Calculated properties

formula & functional & remark & Eel(TS) − Eel(separated reactants) for singlet step 1 of 2 [kJ mol⁻¹] & Eel(TS) − Eel(separated reactants) for singlet step 2 of 2 [kJ mol⁻¹] \\
\hline
the gas-phase oxidative addition IrCl3 + CH4 → IrH(CH3)Cl3 & PBE0-D3(BJ) on a saddle from the learned potential OrbMol-v2 & not checked against measurements; DFT didn't confirm this saddle; strong spin-orbit coupling is left out & 41.6 & 52.3 \\